Simulation summary

BEEF-vdW run on YCu3Ge2 [Pmmn], compare: mixture finished: ensemble error estimate for the energy with respect to the mixture of competing phases = 5 meV/atom, fraction of the ensemble in which it is lower in energy than the mixture of competing phases = 0.00 %